Computed values

ZnO0.964Se0.036 in P63mc, random alloy | r2SCAN | atomic volume: 12 A^3/atom